Simulation summary

According to HSE06, a La–La defect pair (La_Hf–La_Zr) in HZO (HfZrO4) (Pc) (polar orthorhombic phase, Hf and Zr in alternate (001) planes, charge -1, spin 1/2, about C1 symmetry, nucleus: O with 2 Hf at 2.07 to 2.11 Å and 1 Zr at 2.16 Å, 2.68 Å from the atom with the most spin) (remark: this charge is never the stable one; the defect's images may have set the spin's place) has a net p spin on the atom (in its PAW sphere) of 0.031 electrons.
At the HSE06 level, Sr on Hf's site next to a vacancy of O in monoclinic HfO2 (P21/c) (charge +1, spin 1/2, on the O site with 3 Hf at a mean 2.08 Å, about C1 symmetry, nucleus: O with 2 Hf at 2.06 to 2.21 Å and 1 Sr at 2.34 Å, with the most spin) (remark: this charge is never the stable one) shows a net p spin on the atom (in its PAW sphere) of 0.583 electrons.